Simulation summary

Li2MnSiSe4 (space group I-42m, no. 121) | DFT (PBEsol) | energy of formation: -0.7 eV per atom
Au9AgIn2 (space group I4/mmm, no. 139), I4/mmm ordering, 67% unlike pairs | DFT (PBEsol) | energy of formation: -0.1 eV per atom
C3O2 (space group Cmce) | r2SCAN+D3(BJ) | energy of formation: -0.3 eV per atom
TaMo2BC (space group Pmc2_1, no. 26) | hybrid DFT (HSE06) (remark: doubtful: it includes the strain energy of another functional's geometry) | energy of formation: -0.1 eV per atom
P2O5 (space group C2/c) | DFT (r2SCAN) (remark: doubtful) | energy of formation: -2.0 eV per atom [measured: P4O10 (phase not stated): formation enthalpy = -713.2 kcal/mol (298 K, relative to white phosphorus)]
TaIrCo6 (space group P4/mmm, no. 123) | SOGGA | energy of formation: -0.1 eV per atom
CaAg2GeO4 (space group I222, no. 23) | vdW-DF-cx (remark: doubtful: it includes the strain energy of another functional's geometry) | energy of formation: -1.5 eV per atom
La2Ni4RhB4 (space group Fmmm, no. 69) | mBEEF (remark: doubtful: it includes the strain energy of another functional's geometry) | energy of formation: -0.4 eV per atom